We ran DD-PBE0 + transition-state theory with r²SCAN prefactors on an O vacancy in amorphous InGaZnO4 of low density (4.75 g/cm³) (168-atom sample no. 8) (remark: a learned potential made the glass; not checked against measurements; corrected for the glass's own relaxation; a lower path may be missing) and found that its activation energy of the defect's diffusivity at charge +2, 100 to 400 °C is 1.60 eV and its log10 of the diffusion prefactor in cm²/s (charge +2, 100 to 400 °C) is -2.1.